According to GGA-PBEsol, Zr3RuZn2 (P4/mmm) has a near-Fermi-level density of states (DOS, window half-width ≈ 0.4 eV) of 0.545 states/eV per atom, a G_H of 50.29 GPa, an E_Hill of 134.6 GPa, an elastic stiffness constant C11 of 193.0 GPa, an elastic stiffness constant C12 of 122.3 GPa and an elastic stiffness constant C13 of 114.2 GPa. According to r²SCAN, Si substituting for As in rock-salt InAs (Fm-3m) (3.7% Si) has a near-Fermi-level density of states (DOS, window half-width ≈ 0.4 eV) of 0.501 states/eV per atom. According to r²SCAN+SOC, phosphorus at the germanium position (site 4 of 7) in SnGe5 (Pmm2) (1/20 substitution) has a near-Fermi-level density of states (DOS, window half-width ≈ 0.4 eV) of 0.158 states/eV per atom. According to GFN1-xTB (tight binding), a neutral sulfur antisite on the selenium site (next to 3 Mo) in NbMo3S4Se4 (P-6m2) (36 atoms per supercell) (remark: doubtful: it relaxed to a cell whose proportions differ from the given one's by over 8%) has a near-Fermi-level density of states (DOS, window half-width ≈ 0.4 eV) of 0.344 states/eV per atom. At the r²SCAN level, copper at the nickel position (site 3 of 3) in MnFe4Pt2Ni3 (P4mm) (dopant: Cu, 16.7%) shows a near-Fermi-level density of states (DOS, window half-width ≈ 0.4 eV) of 0.649 states/eV per atom, a spin polarization near the Fermi level of -56.81 %, a net magnetic moment of the simulation cell (spin only) of 37.14 μ_B and a maximum spin magnetic moment on a single atom of 3.706 μ_B. At the DFT-LDA level, a neutral Te vacancy (site 2 of 4) in ZnIn5Te8 (C2) (28-atom cell) shows a near-Fermi-level density of states (DOS, window half-width ≈ 0.4 eV) of 0.111 states/eV per atom. According to HSE, silicon at the silver position in Ti2Ag (I4/mmm) (1/9 substitution) has a near-Fermi-level density of states (DOS, window half-width ≈ 0.4 eV) of 0.482 states/eV per atom. At the BLYP level, In3Al3N5As (Cm) shows a near-Fermi-level density of states (DOS, window half-width ≈ 0.4 eV) of 0.080 states/eV per atom. At the OFR2 level, vanadium at the titanium position (14-fold site) in Ti3NbMn4 (Pmmm) (1/12 substitution) shows a near-Fermi-level density of states (DOS, window half-width ≈ 0.4 eV) of 1.007 states/eV per atom. At the DFT-LDA level, carbon at the nitrogen position (site 2 of 8) in Hf2ZrTi5N8 (R3m) (dopant: C, 12.5%) shows a near-Fermi-level density of states (DOS, window half-width ≈ 0.4 eV) of 0.371 states/eV per atom. According to GGA-PBEsol, MnFe5PtPd (Amm2) has a near-Fermi-level density of states (DOS, window half-width ≈ 0.4 eV) of 0.952 states/eV per atom, a spin polarization near the Fermi level of -28.98 % and a maximum spin magnetic moment on a single atom of 3.263 μ_B. At the HSE level, gallium at the aluminum position (3-fold site) in LaRhAl5 (P4/mmm) (1/20 substitution) shows a near-Fermi-level density of states (DOS, window half-width ≈ 0.4 eV) of 0.229 states/eV per atom. At the BEEF-vdW level, FeRuPd2Ni4B4 (Amm2) shows a near-Fermi-level density of states (DOS, window half-width ≈ 0.4 eV) of 0.760 states/eV per atom, a spin polarization near the Fermi level of -13.24 % and a maximum spin magnetic moment on a single atom of 2.397 μ_B. According to r²SCAN, Y4As3Te (Pmmm) has a near-Fermi-level density of states (DOS, window half-width ≈ 0.4 eV) of 0.237 states/eV per atom. At the r²SCAN level, a neutral Ag-on-Ce antisite in CeAgAs2 (P4/nmm) (32-atom cell) (remark: doubtful) shows a near-Fermi-level density of states (DOS, window half-width ≈ 0.4 eV) of 0.801 states/eV per atom. According to GGA-PBEsol, zirconium at the tantalum position in Ta4WRu3 (I4/mmm) (1/16 substitution) has a near-Fermi-level density of states (DOS, window half-width ≈ 0.4 eV) of 0.820 states/eV per atom. At the BEEF-vdW level, TiCu3Al2 (P63/mmc) shows a near-Fermi-level density of states (DOS, window half-width ≈ 0.4 eV) of 0.478 states/eV per atom. According to DFT-LDA, Ti4Nb3VN8 (Cm) has a near-Fermi-level density of states (DOS, window half-width ≈ 0.4 eV) of 0.456 states/eV per atom. At the r²SCAN+SOC level, niobium at the titanium position (site 3 of 4) in Ti4ZnGa11 (P4mm) (dopant: Nb, 12.5%) shows a near-Fermi-level density of states (DOS, window half-width ≈ 0.4 eV) of 0.281 states/eV per atom. At the BLYP level, TiTaCu (P4/nmm) shows a near-Fermi-level density of states (DOS, window half-width ≈ 0.4 eV) of 0.913 states/eV per atom. At the mBEEF level, a neutral aluminum monovacancy (site 3 of 4) in BaCa3Al8 (R3m) (48 atoms per supercell) shows a near-Fermi-level density of states (DOS, window half-width ≈ 0.4 eV) of 0.473 states/eV per atom. At the GGA-PBEsol level, scandium at the hafnium position in HfTi5C3 (C2/m) (1/4 substitution) shows a near-Fermi-level density of states (DOS, window half-width ≈ 0.4 eV) of 0.705 states/eV per atom. At the SCAN+rVV10 level, platinum at the tungsten position in WGe2 (I4/mmm) (1/9 substitution) shows a near-Fermi-level density of states (DOS, window half-width ≈ 0.4 eV) of 0.262 states/eV per atom. According to HSE, a neutral copper antisite on the nickel site (6-fold site) in CuCo3Ni2S8 (R3m) (28 atoms per supercell) has a near-Fermi-level density of states (DOS, window half-width ≈ 0.4 eV) of 0.322 states/eV per atom. At the GGA-PBEsol level, a neutral interstitial hydrogen atom in PtNiCuAl (Pmmm) (32 atoms per supercell) shows a near-Fermi-level density of states (DOS, window half-width ≈ 0.4 eV) of 0.272 states/eV per atom. At the r²SCAN+SOC level, a neutral Ag-on-Pd antisite in WPd2Ag (P4/mmm) (32-atom cell) shows a near-Fermi-level density of states (DOS, window half-width ≈ 0.4 eV) of 0.513 states/eV per atom. According to LDA (VWN), a neutral scandium antisite on the iridium site in Sc2IrCo3 (R-3m) (24 atoms per supercell) has a near-Fermi-level density of states (DOS, window half-width ≈ 0.4 eV) of 1.207 states/eV per atom. At the AM05 level, Ta2Cr2MoFe (C2/m) shows a near-Fermi-level density of states (DOS, window half-width ≈ 0.4 eV) of 1.182 states/eV per atom, a spin polarization near the Fermi level of 8.42 % and a maximum spin magnetic moment on a single atom of 1.250 μ_B. According to r²SCAN, V substituting for Ti in Ti2In3 (P4/m) (1 in 12) has a near-Fermi-level density of states (DOS, window half-width ≈ 0.4 eV) of 0.600 states/eV per atom, a spin polarization near the Fermi level of 3.18 %, a net magnetic moment of the simulation cell (spin only) of 0.337 μ_B and a maximum spin magnetic moment on a single atom of 2.232 μ_B. According to HSE, Y2RuCoSi2 (P-4m2) has a near-Fermi-level density of states (DOS, window half-width ≈ 0.4 eV) of 0.376 states/eV per atom. According to r²SCAN, a neutral zirconium monovacancy (site 3 of 3) in Zr3Nb3C2N4 (P4mm) (48 atoms per supercell) has a near-Fermi-level density of states (DOS, window half-width ≈ 0.4 eV) of 0.308 states/eV per atom. At the vdW-DF3-opt2 level, Ni substituting for Zn in HfZn3Ga3 (R-3m) (16.7% Ni) shows a near-Fermi-level density of states (DOS, window half-width ≈ 0.4 eV) of 0.470 states/eV per atom.